Calculated properties

Compound; Symmetry; System; Method; Result
CsCl-type TiRu; -; Pb-for-Ru substitution, 25% Pb doping; r2SCAN+rVV10+SOC; density of states within about 0.4 eV of the Fermi energy 0.809 states/eV per atom
Ti5Au2Al; I4/mmm, tetragonal; -; r2SCAN+SOC; density of states within about 0.4 eV of the Fermi energy 0.976 states/eV per atom
Ni7As2Te; I4/mmm, tetragonal; -; r2SCAN+SOC; density of states within about 0.4 eV of the Fermi energy 0.700 states/eV per atom
Y2IrPt3Al4; P-4m2, tetragonal; Ta-for-Y substitution, 1-in-8 replacement; HISS; density of states within about 0.4 eV of the Fermi energy 0.382 states/eV per atom
chromium diboride (CrB2); P63/mmc, hexagonal; neutral B vacancy (site 1 of 3), 48-atom host supercell; HSE12; density of states within about 0.4 eV of the Fermi energy 0.238 states/eV per atom
Si2GeSn; Imm2; neutral Ge vacancy, 32-atom cell; hybrid DFT (HSE06); density of states within about 0.4 eV of the Fermi energy 0.164 states/eV per atom
L12 FePd3; -; Ni-for-Fe substitution, 25% Ni doping; LDA (VWN); "density of states within about 0.4 eV of the Fermi energy 1.187 states/eV per atom; spin polarisation in the vicinity of the Fermi level -33.68 %; net spin magnetic moment per cell 13.38 μB; max. atomic spin moment m_s 3.205 μB"
YZrMo4; F-43m, cubic; Hf-for-Zr substitution, 1-in-4 replacement; r2SCAN+SOC; density of states within about 0.4 eV of the Fermi energy 0.860 states/eV per atom
YTi2Rh2; I4/mmm, tetragonal; -; hybrid DFT (HSE06); density of states within about 0.4 eV of the Fermi energy 0.733 states/eV per atom
Ta2Mn3Ge; R-3m, rhombohedral; -; optB86b-vdW; "density of states within about 0.4 eV of the Fermi energy 0.981 states/eV per atom; spin polarisation in the vicinity of the Fermi level 44.04 %; max. atomic spin moment m_s 1.193 μB"
Ni3InSn2; P6/mmm, hexagonal; neutral Sn vacancy, 36-atom host supercell; hybrid DFT (HSE06); density of states within about 0.4 eV of the Fermi energy 0.333 states/eV per atom
V2CSi; P63/mmc, hexagonal; neutral Si vacancy, 32-atom host supercell; hybrid DFT (HSE06); density of states within about 0.4 eV of the Fermi energy 0.386 states/eV per atom
ZrNi2Si2; I4/mmm; V substituting for Zr, 1 in 5; DFT (LDA); "density of states within about 0.4 eV of the Fermi energy 0.649 states/eV per atom; net spin magnetic moment per cell 0.000 μB; max. atomic spin moment m_s 0.000 μB"
Ca3PdAg2; P4/mmm; neutral Ag vacancy, 24-atom cell; LAK; density of states within about 0.4 eV of the Fermi energy 0.540 states/eV per atom
Ru3Ni3GeSi2; P-62m, hexagonal; -; DFT-PBEsol; density of states within about 0.4 eV of the Fermi energy 0.757 states/eV per atom
AuCu I; -; Ge-for-Au substitution, 25% Ge doping; DFT (r2SCAN); density of states within about 0.4 eV of the Fermi energy 0.299 states/eV per atom
RbCu4Se3; P4/mmm, tetragonal; -; DFT (r2SCAN); density of states within about 0.4 eV of the Fermi energy 0.493 states/eV per atom
Ca2Ga2Al5; P4/mmm; Sn substituting for Ga, 1 in 8; DFT-PBEsol; density of states within about 0.4 eV of the Fermi energy 0.335 states/eV per atom
CoSn2; I4/mcm; -; r2SCAN+SOC; density of states within about 0.4 eV of the Fermi energy 0.512 states/eV per atom
Y6GeP2Se3; P-1, triclinic; neutral Se vacancy (site 2 of 2), 36-atom host supercell; BEEF-vdW; density of states within about 0.4 eV of the Fermi energy 0.321 states/eV per atom
Cu3AlS4; I-42m; -; TM; density of states within about 0.4 eV of the Fermi energy 0.630 states/eV per atom
Ta3V8Au; P3m1, trigonal; neutral Ta vacancy (next to 1 Au, 3 Ta and 12 V), 36-atom host supercell; LAK; density of states within about 0.4 eV of the Fermi energy 0.962 states/eV per atom
Pt2Cu; P3m1, trigonal; Pd-for-Pt substitution (site 1 of 4), 1-in-24 replacement; DFT-PBEsol; density of states within about 0.4 eV of the Fermi energy 0.834 states/eV per atom
A15 W3Si; Pm-3n; -; hybrid DFT (HSE06); "density of states within about 0.4 eV of the Fermi energy 0.342 states/eV per atom; polycrystalline shear modulus in the Voigt-Reuss-Hill approximation 158.1 GPa; E_VRH 404.6 GPa; c11 588.8 GPa; c12 164.7 GPa; c44 129.7 GPa"